## the gas-phase ligand exchange InCl3 + SiH2I2 → InCl2I + SiH2ClI
transition-state theory with Eckart tunneling on CCSD(T)//ωB97X-D3(BJ) results
remark: not checked against measurements; its basis overbinds saddles with such heavy atoms, so the barrier is probably too low
log₁₀[k∞(100 °C)/(cm³ molec⁻¹ s⁻¹)]: -18.1
log₁₀[k∞(200 °C)/(cm³ molec⁻¹ s⁻¹)]: -17.5
log₁₀[k∞(300 °C)/(cm³ molec⁻¹ s⁻¹)]: -17.0
log₁₀[k∞(400 °C)/(cm³ molec⁻¹ s⁻¹)]: -16.7